monticellite (CaMgSiO4) (space group #62) by hybrid DFT (HSE06) -> calculated least direct gap 6.55 eV
MoPt (space group #123) by DFT (r2SCAN) -> bulk modulus 285 GPa
Th2PbC (space group #194), spin-orbit: if heavy by Eliashberg theory (on r²SCAN's linear response, with PBEsol's spin-orbit correction) -> superconducting temperature by isotropic Eliashberg theory in r2SCAN, with any correction for spin-orbit coupling 3.8 K, superconducting temperature by anisotropic Eliashberg theory in r2SCAN, with any correction for spin-orbit coupling 4.7 K, electron-phonon coupling λ 1.05, logarithmic mean energy of the phonons that couple 5.58 meV, Sommerfeld coefficient γ in r2SCAN, with any correction for spin-orbit coupling 10.49 mJ/(mol K²), London penetration depth without defects in r2SCAN, with any correction for spin-orbit coupling 77 nm
Y8As3S4 (space group #12) by DFT (r2SCAN) -> density 4.95 g/cm³, energy above competing phases 21 meV/atom, cohesive energy 5.50 eV/atom, states at Fermi level 0.36 per eV per atom